DFT results

[r²SCAN] Zr₈C₄O₃ in R3̄m, rich: O: γ (most stable face and termination, O-rich limit) = 1.37 J m-2, work function of the most stable termination of the lowest-energy surface in the O-rich limit = 4.29 eV